Computed values

With PBEsol, we obtain for gallium incorporated on the mercury sublattice (next to 3 Se and 1 Te) in Hg5 S1 Se2 Te2 [Cm] (1 in 15) a lattice constant a of 7.637 Å, a unit-cell parameter b of 4.401 Å, a c of 18.06 Å, a doped-site bond distance d_avg, averaged over the 4 nearest neighbours of 2.534 Å and a relative change in volume per atom of -0.747 %.
Calculations on Ge1 N2 O1 Si1 (100) [P2_1] (19.2 Å film) with HSE03 yield a computed lowest direct band-gap energy E_dir of 4.290 eV.
With r2SCAN, we obtain for AuCuSn8 [C222] (remark: doubtful: it includes the strain energy of another functional's geometry) an E_form of 0.1 eV per atom.
With r2SCAN, we obtain for Zr2CSn MAX phase (11-20) (5.1 Å film) a vacuum work function of 3.3 eV.